With HSE06 on r²SCAN geometries, we obtain for an O atom (bonded to 2 In and 2 Ga; 3.92 Å from the defect) at an O vacancy with one H 3.4 Å away (charge -1; as H on metal; the missing O was bonded to 3 In and 1 Zn; the metals nearest to the vacant site are Ga at 1.6 Å, In at 1.7 Å, In at 2.4 Å, Zn at 3.0 Å and In at 3.6 Å) in amorphous multicomponent oxide with In, Ga and Zn cations in a mole ratio of 2:1:1 (remark: such values missed their lab check; a learned potential made the glass; metals trap two of the electrons, and in HSE06 such forms are almost never as stable as charge +1) a ¹⁷O quadrupolar coupling constant C_Q of -2.62 MHz.
Calculations on cerium replacing magnesium (Ce_Mg) in ordered Mg₀.₅Zn₀.₅O (space group #26) (ordered alloy, under the most favorable growth conditions for the defect, Δμ_Ce = -4.6 eV and Δμ_Mg = -2.66 eV relative to the elemental phases) with r²SCAN with HSE06 band edges (remark: the host itself is unstable; the chemical potentials are unsure; not checked against measurements) yield a formation energy E_f of the defect with charge +1 for a Fermi level at the top of the valence band of -1.63 eV.
With r²SCAN on HSE06 geometries, we obtain for nickel replacing aluminum (Ni_Al) in alpha-Al₂O₃ (charge -1, spin 1, about C3 symmetry, nucleus: Al with 6 O at 1.89 to 1.94 Å, 2.62 Å from the atom with the most spin) (remark: the isotropic part lacks core polarization) a ²⁷Al isotropic hyperfine coupling constant of -1.74 MHz and a ²⁷Al anisotropic hyperfine constant b (A∥ = a + 2b) of 0.97 MHz.
Calculations on thermal atomic layer deposition of W on W(110) from WCl₅ and B₂H₆, with WCl₅ dosed first (doses: 10 Pa for 2 s then 100 Pa for 10 s, with 5 s purges) with a mean-field microkinetic model on rev-vdW-DF2 (worse than guessing on published processes) (remark: this model missed its lab check; rests on which adsorbates are assumed to crowd each other; the precursor may go on decomposing, so the real window may end far lower; the film may be impure; by-products leave only because the model's crowding weakens their binding; near this end, the outcome rests on a by-product's vapour pressure, which is very unsure) yield a bottom of the ALD process temperature window, scan of 50–400 °C of 175 °C.
Calculations on the H₂F₃⁻-induced splitting of the Si–N bond of the water-solvated silicon nitride cluster Si(OH)₂F-NHSiH₃ (associative pathway, 3 additional explicit waters, etchant concentration 1 mol/L) with ωB97M-V/SMD//B3LYP-D4 (remark: this method missed its lab check; the change with temperature is unreliable; ωB97M-V's Si-N barriers are far below those from measured etch rates) yield a ΔG‡ at 80 °C (maximum rise in G from the reactants or any prior minimum) of 51.8 kJ/mol and a log10 of the Eyring rate constant per bond (s⁻¹) at 80 °C and 1 M etchant of 5.2.
With r²SCAN+rVV10, we obtain for a 3-atom Sb cluster on bare rutile TiO2(110) (lowest flat-lying form) (remark: depends on the slab's thickness) a r_min(Sb-Sb) within the cluster of 2.77 Å, a shortest distance to a surface O atom of 2.06 Å, a cluster charge by Bader (QTAIM) partitioning of 0.91 e, a Hirshfeld net spin population N↑ − N↓ of the cluster of 0.0 Bohr magnetons and an adhesion energy relative to the free cluster frozen in its supported geometry (positive = bound) of 2.10 eV.
With ωB97X-D3(BJ), we obtain for the gas-phase protolysis Ti(CH3)2Cp2 + HI → Ti(CH3)Cp2I + CH4 a d(Ti-C) for the reacting bond of reactant 1 of 2.14 Å, a Mayer bond order of the reacting Ti-C bond in the first reactant of 1.11, a q_Hirshfeld(Ti) in the first reactant of 0.34 e, a H–I bond length (reacting bond, second reactant) of 1.61 Å and a MBO of the reacting H–I bond in reactant 2 of 0.99.
With ωB97X-D3(BJ), we obtain for gaseous Fe(CO)4(N2) (name: tetracarbonyl(dinitrogen)iron) a net atomic charge of iron in the Hirshfeld scheme of -0.06 e, a lowest carbonyl ligand Hirshfeld charge q(CO) of -0.03 e, a most positive stockholder (Hirshfeld) charge on a single carbon monoxide ligand of 0.03 e and a Hirshfeld partial charge on the N2 ligand of 0.11 e.
With TASK on r²SCAN geometries, we obtain for B-doped diamond (Fd-3m) with [B] = 1.4×10²¹ cm⁻³ (0.781 at.% on C sites) (periodic dopants in charge state q = 0, undoped lattice parameters from r2SCAN, w/o SOC) (remark: the same calculation in HSE06 missed its lab check) a rigid-band optical mass of the undoped host at the same hole density of 0.443 m₀ and an unscreened plasma energy Ep for an equal density of holes in the frozen band structure of the undoped crystal of 2.08 eV.
Calculations on a free-standing (001) film of 6 cation layers cut from tetragonal (P42/nmc) HfO2 (indexed on a 3.6 × 3.6 × 5.2 Å cell, at +3% biaxial strain, bare) with one-shot HSE06 on r²SCAN+rVV10 orbitals and geometries (remark: not checked against measurements; it may have no barrier to the lower form; only metastable; the k-mesh can miss a band edge) yield a mean IE of the two faces of 8.18 eV, a depth of the conduction band minimum below the vacuum level, averaged over both faces of 2.52 eV and a computed band-gap energy (counting any surface states) of 5.66 eV.
With r²SCAN+rVV10, we obtain for the reaction Hf-O + H2 → Hf-H + H-O of one molecule with one Hf-O bond in amorphous phase of HfAl₂O₅ (at a typical 2.11 Å Hf–O bond (attacked Hf with CN = 8 to O, leaving O bound to 2 Al + 1 Hf, angles 106° and 113° to the bond), final state) (remark: a learned potential made the glass; other bonds change too; the attacked bond doesn't fully break) a r(Hf_attacked–O_leaving) of 2.29 Å, a separation between the Hf under attack and the incoming molecule's attacking H of 1.84 Å, an interatomic distance between the reacting molecule's attacking H and the migrating H of 2.14 Å and a leaving O–transferred H separation of 1.03 Å.
With harmonic transition-state theory on RPBE//rev-vdW-DF2, we obtain for *CH₃CH₂OH → *CH₃CHOH + *H on CH₂CHCH₂*-precovered Rh(111), 3.0 CH₂CHCH₂* nm⁻² (supercell area of 1.01 nm²) (remark: the reactant is unbound in this method, so this means little) a log₁₀ of the forward rate constant kf (s⁻¹) at 200 °C of 1.5, a log₁₀ of the forward rate constant kf (s⁻¹) at 300 °C of 3.3 and a log₁₀ of the forward rate constant kf (s⁻¹) at 400 °C of 4.5.
With r²SCAN+rVV10, we obtain for the reaction O-Co(acac)2* + H2O → O-Co(OH)(acac)* + Hacac (co-reactant's ligand exchange; following O-H* + Co(acac)3 → O-Co(acac)2* + Hacac; the grafted Co is bonded to one O and one OH of the surface) on low-cristobalite SiO₂(101) with 4.9 single silanol groups per square nanometre (1.63 nm² supercell) (remark: not checked against measurements; a structure isn't fully relaxed) an adsorption energy prior to reaction, negative for binding of -0.91 eV, a reaction energy from separated reactants to separated products of 1.87 eV, an energy of the separated products relative to the separated reactants, at the best site found of 1.38 eV, a reaction energy ΔE, separated reactants → adsorbed products (before desorption) of 0.07 eV and a desorption energy of the gaseous product of 1.80 eV.
Calculations on an O atom (bonded to 2 Ga and 2 Zn; 3.36 Å from the defect) at interstitial H (charge -1; as a hydroxyl; nearest metals Ga at 2.3 Å, Zn at 2.4 Å, Ga at 2.6 Å, Ga at 3.1 Å and Zn at 3.2 Å) in amorphous Ga-Zn mixed oxide with a molar Ga-to-Zn ratio of 5:1 with r2SCAN (remark: not checked against measurements; a learned potential made the glass; metals trap two of the electrons; without the cell's charged background, about 0.2 eV higher per unit of positive charge; with the core hole its sign may differ) yield an initial-state O 1s core-level shift (CLS) from the mean O binding energy in the defect-free film of -0.08 eV and a ΔEB(O 1s, initial state) with respect to the same site in the defect-free cell of 0.02 eV.
With r2SCAN, we obtain for interstitial hydrogen in amorphous indium silicon zinc oxide (In:Si:Zn = 3:1:2) (O site avg., first neighbours = 1 In + 1 Si + 1 Zn) (remark: a learned potential made the glass; not checked against measurements) a ΔE_site relative to the average oxygen site (charge +1) of 0.26 eV.
Calculations on an O atom (bonded to 3 In; 3.82 Å from the defect) at interstitial H (charge -1; as H on metal; nearest metals Ga at 1.7 Å, In at 2.0 Å, Ga at 2.6 Å, In at 3.6 Å and Ga at 3.7 Å) in amorphous In-Ga mixed oxide with a molar In-to-Ga ratio of 3:1 with r2SCAN (remark: such values missed their lab check; a learned potential made the glass; usually not the lowest form at this charge) yield a ¹⁷O quadrupolar coupling constant C_Q of 5.09 MHz and a quadrupolar asymmetry parameter ηQ of 0.38.
With harmonic transition-state theory on optB88-vdW//rev-vdW-DF2, we obtain for the reaction ScCl3* + SiH3* → ScCl2* + SiH3Cl* on Sc/Si-terminated ScSi(010) (axes c < a < b) (remark: the same calculation in rev-vdW-DF2 missed its lab check on barriers; no saddle was found on the path) a log10(kf/s⁻¹) at 200 °C, per site at unit coverages of -13.4, a log10(kf/s⁻¹) at 300 °C, per site at unit coverages of -8.8, a log10(kf/s⁻¹) at 400 °C, per site at unit coverages of -5.5 and a log10 of the backward rate constant in site⁻¹ s⁻¹ at 300 °C and unit coverages of 11.1.
Calculations on a Ga atom (bonded to 4 O; 2.02 Å from the defect) at an O vacancy (charge +2; the missing O was bonded to 3 Ga; nearest metals Ga at 2.0 Å, Ga at 2.5 Å, Ga at 3.1 Å, Ga at 3.5 Å and Ga at 3.5 Å) in amorphous Ga-Zn oxide (Ga:Zn = 2:1) with r2SCAN (remark: not checked against measurements; a learned potential made the glass; without the cell's charged background, about 0.2 eV higher per unit of positive charge; with the core hole its sign may differ) yield an initial-state Ga 1s core-level shift (CLS) from the mean Ga binding energy in the defect-free film of 0.36 eV and a ΔEB(Ga 1s, initial state) with respect to the same site in the defect-free cell of 0.24 eV.
Calculations on interstitial hydrogen (Hᵢ) in fluorite CaF₂ (charge +1, D2h symmetry, local vibrational mode: the 3rd highest of 3, a bend or wag of H across its bonds to F and F) with r2SCAN yield an ω_harm of 1011 cm-1 and an ω_harm (defect H → D) of 738 cm-1.
With r²SCAN+rVV10 on rev-vdW-DF2 geometries, we obtain for an ordered monolayer of the carboxylic acid C11H5F17O2 (R-COOH → RCOO* + ½ H2, R = 1H,1H,2H,2H-perfluorodecyl) on bare CoSi2(111), ending in a Si-Co-Si trilayer (remark: this kind of calculation missed its lab check) a surface coverage that minimizes the energy per molecule (out of 2.34, 2.73 and 3.28) of 3.28 molecules/nm².
Calculations on the reactant complex of the gas-phase protolysis Mo((CH3)3CN)2(N(CH3)2)2 + CH3CH(CH3)OH → Mo(CH3CH(CH3)O)((CH3)3CN)2(N(CH3)2) + HN(CH3)2 (singlet state) with ωB97X-D3(BJ) yield a r_H–N (bond formed during the reaction) of 1.99 Å and a Mayer bond order of the H–N bond formed in the reaction of 0.03.
With transition-state theory with Eckart tunneling on PBE0-D3(BJ)//ωB97X-D3(BJ), we obtain for the gas-phase reaction Rh(Me-amd)(CO)₂ + SiH₂Cl₂ → Rh(Me-amd)(SiH₂Cl)Cl(CO)₂ (Me-amd: N,N'-dimethylacetamidinate) (remark: the same calculation in ωB97M-V missed its lab check on rates; a lower saddle may exist; may be far slower at low pressure) a log10 k at 100 °C (high-pressure limit, k in cm³ molecule⁻¹ s⁻¹) of -26.4, a log10 k at 200 °C (high-pressure limit, k in cm³ molecule⁻¹ s⁻¹) of -24.1, a log10 k at 300 °C (high-pressure limit, k in cm³ molecule⁻¹ s⁻¹) of -22.6 and a log10 k at 400 °C (high-pressure limit, k in cm³ molecule⁻¹ s⁻¹) of -21.6.
Calculations on an In atom (bonded to 6 O; 3.59 Å from the defect) at an O vacancy (charge 0; the missing O was bonded to 3 In and 1 Zn; nearest metals In at 1.9 Å, In at 2.2 Å, Zn at 2.5 Å, In at 2.6 Å and Ga at 3.2 Å) in amorphous multicomponent oxide with In, Ga and Zn cations in a mole ratio of 4:1:1 with LAK on r²SCAN geometries (remark: such values missed their lab check, which had only other elements; a learned potential made the glass) yield a ¹¹⁵In quadrupolar coupling constant C_Q of 248 MHz.
With r2SCAN, we obtain for NaCl (space group #225) (tensile loading in the [100] direction, uniaxial stress state) an E_strain at tensile strain ε = 9.4% of 23.1 meV per atom and an E_strain at tensile strain ε = 10% of 25.5 meV per atom.
Calculations on the removal of one surface atom as MoBr2(g) on clean Mo(211) surface after uptake of 16.5 Br atoms/nm² (0.97 nm² supercell) with RPBE//r²SCAN+rVV10 (remark: not checked against measurements; a rebuilt layer, which a real surface needn't reach; an upper bound) yield an E_removal (easiest site found, any ligands from the surface) of 2.95 eV.
Calculations on the band of the antisymmetric Mo-O stretch of O bonded to Mo (one mode per cell) at the reacting site before the step O-H* + O-MoO2Cl* → (O)2MoO2* + HCl (earlier: MoO2Cl2 binds at O-H and loses Cl as HCl) on Si(100)-(2×1), with one OH and one H on each dimer, and every OH on the same side of the row (1.2 nm² cell) with r²SCAN+rVV10 yield an average length of the bonds undergoing the stretching vibration of 1.699 Å and a longitudinal interatomic force constant (Cartesian IFC) of the bond of 46.4 eV/Å².
With optB88-vdW on rev-vdW-DF2 geometries, we obtain for an ordered monolayer of the amine C12H27N (R-NH2 → RNH2*, R = dodecyl) on clean silver (111) surface (grafting density 4.63 molecules/nm², 1 per simulation cell) (remark: not checked against measurements; noisy by about 0.05 eV) a work function of the bare surface of 4.80 eV.
With r²SCAN molecular dynamics, we obtain for the recoil ejection of MoCl from the surface of monolayer MoS₂ with an areal density of 8.6 nm⁻² of Cl substituted on the S sublattice (one trajectory at a recoil energy of 12.84 eV, collective outward-normal kick to MoCl including bridging ligands, 3 Mo-S, 2 Mo-Cl and 2 Cl-Mo surface bonds, Mo 1.97 Å below the highest atom, 1.40 nm² cell, 0 K, departing species defined as the kicked atoms and any ligands hanging on them, excluding any that split off) an E⊥ of the departing fragment at 13.7 fs of 9.48 eV, an E⊥ of the departing fragment at 27.91 fs of 5.45 eV, an E⊥ of the departing fragment at 47.71 fs of 3.97 eV, an E⊥ of the departing fragment at 68.32 fs of 3.63 eV, an E⊥ of the departing fragment at 92.84 fs of 2.94 eV and an E⊥ of the departing fragment at 117.77 fs of 2.18 eV.
Calculations on the band of the rock of CH3 bonded to C (mixed with the rock of CH2 bonded to C and N; the lower in wavenumber of 2 such; 2 modes per cell) at the reacting site after the step N-H* + Hf(NEtMe)4 → N-Hf(NEtMe)3* + HNEtMe on NH₂/NH-terminated β-Si₃N₄(0001) (6.0 NH₂ nm⁻², 6.0 NH nm⁻²) (1.5 nm² surface cell) with r²SCAN+rVV10 (remark: such values missed their lab check in r2SCAN+rVV10; the product may have lower forms) yield a harmonic freq. (intensity-weighted avg.) of 794 cm-1 and a vibrational wavenumber in the harmonic approximation with hydrogen exchanged for deuterium of 590 cm-1.
With rev-vdW-DF2, we obtain for the band of the Ru-O stretch of O bonded to C and three Ru (2 modes per cell) at the reacting site after the step MeOH → OMe* + H* (MeOH dissociates at a bond to H) on Ru(0001) covered by a quarter monolayer of hcp-hollow O in a (2×2) structure (1.0 nm² surface cell) (remark: the product may have lower forms) an average length of the bonds undergoing the stretching vibration of 2.140 Å.
With HSE06 + transition-state theory with a kT/h prefactor, we obtain for an As dangling bond (backed by two Ga and one As) near the interface of Al2O3 on As-terminated GaAs(001) (1.6 Å into the GaAs from interface 2, the lower As-terminated (001) face of GaAs against Al2O3, total charge 0, reaction: As• + NH3 → As-NH2 + H) (remark: one path at one site in one model; the released atom ends up bonded, not free; an end point may not be fully relaxed; more than one step, with one saddle converged; not checked against measurements) a log10 of the ZPE-corrected reverse rate constant in s⁻¹ at 125 °C of -0.1 and a log10 of the ZPE-corrected reverse rate constant in s⁻¹ at 400 °C of 5.5.
With RPBE on r²SCAN geometries, we obtain for hafnium replacing silicon (Hf_Si) in TiSi (space group #62) (remark: not checked against measurements) a dissolution energy of Hf with elemental bulk Hf and Si as reference states of 3.65 eV.